[BEEF-vdW on rescaled rev-vdW-DF2 geometries] interstitial O in the subsurface of Al/Ru-terminated RuAl(110), 8 O* per cell, areal density 10.5 nm⁻², weakest-binding one moved to its minimum-energy site in the first 2.15 Å under the surface, other O* staying adsorbed (remark: the same calculation in rev-vdW-DF2 missed its lab check on pure metals): energy relative to O on the surface = 0.84 eV
[BEEF-vdW on rescaled rev-vdW-DF2 geometries] subsurface O interstitial in tetragonal MoSi2(110), Mo/Si-terminated, 3 O* per cell, areal density 5.6 nm⁻², weakest-binding one moved to its minimum-energy site in the first 2.15 Å under the surface, other O* staying adsorbed (remark: the same calculation in rev-vdW-DF2 missed its lab check on pure metals; metastable, as a structure with another adatom moved lies lower): energy relative to O on the surface = 1.77 eV
[RPBE on rescaled rev-vdW-DF2 geometries] interstitial oxygen just below the palladium (111) surface, weakest-bound O at 15.1 atoms/nm² (9/cell), most stable site at 2.15–4.3 Å depth, others still adsorbed (remark: the same calculation in rev-vdW-DF2 missed its lab check on pure metals; metastable, as a structure with a displaced host atom lies over 1 eV lower; reference state: metastable, as a structure with a displaced host atom lies over 1 eV lower): energy relative to O on the surface = -0.57 eV
[r²SCAN+rVV10 on rescaled rev-vdW-DF2 geometries] subsurface interstitial O under the stepped Rh(211) surface, the most weakly bound atom of an adsorbed layer of 9.9 O atoms/nm² (7 per cell), with the others left on the surface, most stable site 2.15 to 4.3 Å deep (remark: the same calculation in rev-vdW-DF2 missed its lab check on pure metals; the slab may have a lower magnetic state): energy relative to O on the surface = 1.92 eV